DFT results

Si4GeSn3 [Cm] / DFT-PBEsol / energy of formation 0.13 eV per atom